Computed values

a-Si$_{0.8}$B$_{0.2}$O$_{1.9}$ on Si; r2SCAN with hybrid band edges (remark: a learned potential made the glass; this method failed its lab check); conduction band offset (insulator minus the semiconductor) 3.015 eV; valence band offset (barrier for holes from the semiconductor into the insulator) 5.987 eV
As impurity on the Si site at the interface between C54-phase TiSi$_2$(010) and Si(001), 1.35×10¹⁴ per cm²; r²SCAN (remark: an idealized interface; this method failed its lab check); Schottky barrier height change for electrons relative to the clean interface 0.00 eV
Rh$_3$Se$_8$ on 4H-SiC(000$\bar{1}$); r²SCAN; interfacial energy γ 1.33 J/m^2
Rh(001) on AlF3(11−20) (rhombohedral trifluoride structure); r2SCAN+rVV10 (remark: this method failed a lab check: a work of adhesion's change between two substrates); W$_{sep}$ 0.49 J/m^2; adhesion work (no more than twice the surface energy of the metal) 0.49 J/m^2; wetting angle 147 degrees
Pnnm FeP2(010) on R-3m GeSb2Te4(0001); r2SCAN+rVV10; W$_{sep}$ 0.32 J/m^2; shortest interatomic distance across the interface 2.69 Å; potential step due to the interface dipole 0.84 eV
W(110) (Im$\bar{3}$m) with a Ca(OH)$_2$(0001) (P$\bar{3}$m1) overlayer; r2SCAN+rVV10 (remark: this method missed its lab check); out-of-plane static permittivity of the film's bulk crystal 4.34; bulk-crystal electronic permittivity of the film material in the film's out-of-plane direction 2.49
Cmcm DyCl3(021) on Fm-3m CaF2(111); r2SCAN+rVV10; W$_{sep}$ 0.36 J/m^2; shortest interatomic distance across the interface 2.22 Å; potential step due to the interface dipole 1.54 eV
a-Al$_{0.9}$Ba$_{0.1}$O$_{1.45}$ on GaSb; r2SCAN with hybrid band edges (remark: a learned potential made the glass; this method failed its lab check); conduction band offset (insulator minus the semiconductor) 2.373 eV; valence band offset (barrier for holes from the semiconductor into the insulator) 4.291 eV
crystalline HfTi on amorphous ZrO2; r2SCAN with HSE06 band edges (remark: a learned potential made the glass; doubtful); p-type barrier height 4.244 eV
NiSi on Si(111), with interfacial Li; r²SCAN; interfacial energy γ 0.92 J/m^2
CuSbS$_2$(001) (Pnma) with a MoS$_2$(0001) (P6$_3$/mmc) overlayer; r2SCAN+rVV10; W$_{sep}$ 0.30 J/m^2; shortest interatomic distance across the interface 3.38 Å; potential step due to the interface dipole 0.25 eV
ZrSiO$_4$(110) (I4$_1$/amd) with a Ti$_3$AlN(100) (Pm$\bar{3}$m) overlayer; r2SCAN+rVV10 (remark: this method failed a lab check: work of separation); W$_{sep}$ 1.54 J/m^2
TiTc(100) (Pm$\bar{3}$m)/KPrTe$_2$(10$\bar{1}$4) (R$\bar{3}$m) interface; r2SCAN+rVV10 with HSE06 band edges (remark: this method failed a lab check: a barrier's change between two metals on one substrate; 4f levels left out); n-type barrier height 0.54 eV; p-type barrier height 1.06 eV
vertical GaS/WSe$_2$ heterostructure of monolayers; HSE06 with r2SCAN's spin-orbit shift; theoretical bandgap of the bottom layer 1.720 eV; theoretical bandgap of the top layer 3.297 eV
Au(111) (Fm$\bar{3}$m) with an YOF(01$\bar{1}$2) (R$\bar{3}$m) overlayer; r2SCAN+rVV10 (remark: an idealized interface; this method failed its lab check); ion-clamped inverse interfacial capacitance C$_i$⁻¹ 1.6 m²/F; clamped-ion equivalent oxide thickness change ΔEOT 0.5 Å
Al$_2$O$_3$(100) (C2/m) with an YGe(111) (Cmcm) overlayer; r2SCAN+rVV10; shortest interatomic distance across the interface 2.53 Å; potential step due to the interface dipole 0.32 eV
LiZnP(110) (F$\bar{4}$3m) with a ZrTe$_2$(0001) (P$\bar{3}$m1) overlayer; r2SCAN+rVV10; shortest interatomic distance across the interface 2.91 Å; potential step due to the interface dipole 0.71 eV
PdCu on diamond(100); r²SCAN; interfacial energy γ 4.14 J/m^2
Cmcm TaB(001) on P63/mmc MoTe2(0001); r2SCAN+rVV10; shortest interatomic distance across the interface 2.83 Å; potential step due to the interface dipole -0.46 eV
Mo(100) (Im$\bar{3}$m) with a HfO$_2$(001) (P4$_2$/nmc) (distorted by relaxation) overlayer; r2SCAN+rVV10 (remark: this method missed its lab check); out-of-plane static permittivity of the film's bulk crystal 16.9; bulk-crystal electronic permittivity of the film material in the film's out-of-plane direction 4.48
Rb$_3$AuO(110) (Pm$\bar{3}$m) with a V$_2$AlC(0001) (P6$_3$/mmc) overlayer; r2SCAN+rVV10 (remark: this method failed a lab check: work of separation); W$_{sep}$ 0.49 J/m^2
MoRh3 on InAs(001); r²SCAN; interfacial energy γ 0.80 J/m^2
Pt(111) on LiYF4(112) (scheelite structure); r2SCAN+rVV10 with HSE06 band edges; n-type barrier height 5.24 eV
AlInAs$_2$(100) (P$\bar{4}$m2) [zincblende (110)] with a TaN(100) (Fm$\bar{3}$m) overlayer; r2SCAN+rVV10 (remark: this method failed a lab check: work of separation); W$_{sep}$ 1.58 J/m^2